Calculated properties

Formula  Space group  System  Method  Remark  Result
gas-phase dissociative electron attachment e⁻ + ZnMe(hfac) → ZnMe + hfac⁻  -  hfac: hexafluoroacetylacetonato  ωB97M-V//ωB97X-D3(BJ)  not checked against measurements  thermochemical threshold Eth(0 K) 0.46 eV
aqueous conversion of [Ni(C2O4)(OH)(H2O)3]⁻ (octahedral, triplet, ligand bound by 2 carboxyl O) to [Ni(C2O4)(OH)(H2O)2]⁻ (square pyramidal, triplet, ligand bound by 2 carboxyl O)  -  balanced by liquid water; ligand, in any protonation state: oxalate  ωB97M-V/SMD//B3LYP-D4 with no outer waters  not checked against measurements  ΔG⦵ at 25 °C 13.5 kJ/mol
gaseous HfI(OMe)3  -  -  PBE0-D3(BJ)  -  d(Hf-I), centre to ligand 2.751 Å; d(Hf-O), centre to ligand 1.894 Å; central Hf atomic charge from intrinsic atomic orbitals 1.42 e; QTAIM charge on the central Hf 2.56 e
amorphous SiO2 surface model (OH coverage = 4.1 nm⁻²)  -  band of the twist of CH2 bonded to C and N (2 modes per cell) at the reacting site after the step O-H* + O-Hf(NEtMe)3* → (O)2Hf(NEtMe)2* + HNEtMe (earlier: Hf(NEtMe)4 binds at O-H and loses NEtMe as HNEtMe), cell area 1.5 nm²  r2SCAN+rVV10  such values missed their lab check in r2SCAN+rVV10; one small patch, and a learned potential made the glass; the product may have lower forms  harmonic vibrational frequency of the band's lowest mode 1331 cm⁻¹; highest harmonic normal-mode frequency within the band 1338 cm⁻¹; harmonic wavenumber for polarization perpendicular to the surface 1338 cm⁻¹; harmonic vibrational frequency (E ∥ surface) 1333 cm⁻¹
InGaZnO4 (amorphous, low density, 4.75 g/cm³)  -  In atom (bonded to 5 O; 2.80 Å from the defect) at interstitial H (charge -1; as H on metal; nearest metals In at 1.9 Å, In at 2.1 Å, In at 2.8 Å, In at 2.8 Å and Zn at 2.9 Å)  DFT (r2SCAN)  not checked against measurements; a learned potential made the glass; the structure isn't a minimum in HSE06; usually not the lowest form at this charge; without the cell's charged background, about 0.2 eV higher per unit of positive charge; with the core hole its sign may differ  initial-state In 1s core-level binding energy shift relative to the In average in the defect-free film -0.17 eV; initial-state indium 1s core-electron binding energy minus that of the same atom without the defect -0.27 eV
CHCOH on Ni(111)  -  -  RPBE//rev-vdW-DF2  the same calculation in rev-vdW-DF2 missed its lab check on binding energies  adsorption free energy in the harmonic approximation at 200 °C and 10 Pa -0.98 eV; adsorption free energy in the harmonic approximation at 300 °C and 10 Pa -0.70 eV; adsorption free energy in the harmonic approximation at 400 °C and 10 Pa -0.43 eV
In-Ga-Zn oxide (amorphous, 2:1:3 metal atomic ratio)  -  O atom (bonded to 1 In and 3 Zn; 2.40 Å from the defect) at interstitial H (charge -1; as H on metal; nearest metals Zn at 1.6 Å, Zn at 1.9 Å, Zn at 2.1 Å, Zn at 2.3 Å and Zn at 3.0 Å)  DFT (r2SCAN)  such values missed their lab check; a learned potential made the glass; usually not the lowest form at this charge  electric quadrupole coupling constant C_Q of the O-17 nucleus -2.72 MHz; EFG tensor asymmetry 0.32
4H-carborundum  -  H_{i}–O_{i}, 4H polytype, charge 0, spin 1/2, about C1 symmetry, nucleus: C with 4 Si at 1.89 Å, 3.62 Å from the atom with the most spin  hybrid DFT (HSE06)  this charge is never the stable one  A_iso(¹³C) 30.7 MHz; axial component b of the carbon-13 hyperfine tensor (A∥ = a + 2b) 0.18 MHz; local spin population from Voronoi analysis 0.005 electrons; integrated s spin density inside the atomic PAW sphere 0.004 electrons
gas-phase reaction of ScCl3 with HN(CH3)2 to form Sc(N(CH3)2)Cl2 by proton transfer and HCl elimination  -  -  PW6B95-D3(BJ)//ωB97X-D3(BJ)  the same calculation in ωB97M-V missed its lab check on transition metals' reaction enthalpies  298 K reaction enthalpy 79.4 kJ/mol
the gas-phase reaction [Mg(SiMe3)2]2 → 2 Mg(SiMe3)2  -  -  a collision-limit estimate on PBE0-D3(BJ)  not checked against measurements  log10 of the upper limit to the high-pressure-limit rate constant (s⁻¹) at 200 °C 9.1; log10 of the upper limit to the high-pressure-limit rate constant (s⁻¹) at 300 °C 11.0; log10 of the upper limit to the high-pressure-limit rate constant (s⁻¹) at 400 °C 12.2
gas-phase reaction SiH2(NHtBu)2 + H2O → SiH(NHtBu)2(OH) + H2  -  -  CCSD(T)//PBE0-D3(BJ)  -  ΔH_298K for the reaction -102.6 kJ/mol
c-elemental silicon  -  B_{Si}–V_{Si}, charge -1, spin 1, about C3v symmetry, nucleus: Si with 4 Si at 2.36 to 2.37 Å, 3.99 Å from the atom with the most spin, mean of 6 alike  r2SCAN on HSE06 geometries  the isotropic part lacks core polarization  ²⁹Si a_iso -14.5 MHz; ²⁹Si anisotropic hyperfine parameter b (with A∥ = a + 2b) -2.00 MHz
reaction H2* + Cl* → HCl* + H* on Si-terminated MnP-type RhSi(011) (axes b < a < c)  -  -  optB88-vdW//rev-vdW-DF2  the same calculation in rev-vdW-DF2 missed its lab check  barrier height from the separately adsorbed reactants 1.09 eV
amorphous gallium zinc oxide with an atomic Ga:Zn ratio of 1:5  -  Ga atom (bonded to 4 O; 3.57 Å from the defect) at interstitial H (charge -1; as a hydroxyl; nearest metals Zn at 2.5 Å, Zn at 2.6 Å, Zn at 2.7 Å, Zn at 3.0 Å and Zn at 3.0 Å)  HSE06 on r2SCAN geometries  such values missed their lab check; a learned potential made the glass; it may ionize in a larger cell; metals trap two of the electrons, and in HSE06 such forms are almost never as stable as charge +1  ⁷¹Ga C_Q -12.8 MHz
Li3Pb  Fm-3m  r2SCAN structure  r2SCAN+SOC + Boltzmann transport with a constant relaxation time  the same calculation in r2SCAN missed its lab check on Hall coefficients for a constant mean free path  ordinary Hall coefficient R0 in the weak-field limit at 295 K (negative for electron-like carriers) 1.38 ×10⁻¹⁰ m³/C
m-hafnium(IV) oxide  -  N_{O}–V_{O}, charge 0, spin 1/2, on the O site with 4 Hf at a mean 2.20 Å and the O site with 3 Hf at a mean 2.08 Å, about C1 symmetry, nucleus: Hf with 6 O at 2.03 to 2.23 Å, with the most spin  r2SCAN on HSE06 geometries  hardly checked against measurements for such a metal; the orbital term is left out, and may be large; the isotropic part lacks core polarization  A_iso(¹⁷⁷Hf) 181 MHz; ¹⁷⁷Hf dipolar HFC A_dip (A∥ = A_iso + 2A_dip) 12.9 MHz